{"compound": "θ-Al2O3", "space_group": "C2/m", "system": "Hf on Al's site next to Mg on Al's site, charge -1, spin 1/2, on the Al site with 6 O at a mean 1.93 Å and the Al site with 6 O at a mean 1.93 Å, about C1 symmetry, nucleus: Hf with 6 O at 2.05 to 2.26 Å, part of the defect and with the most spin", "method": "PBEsol on HSE06 geometries", "local spin population from Voronoi analysis [electrons]": 0.355}
{"compound": "zeta-Nb2O5", "system": "interstitial K (K_i)", "method": "r²SCAN with HSE06 band edges", "remark": "a lower state may be missing; a further charge may be stable", "maximum stable charge state [e]": 1, "minimum stable charge q_min [e]": 0.00}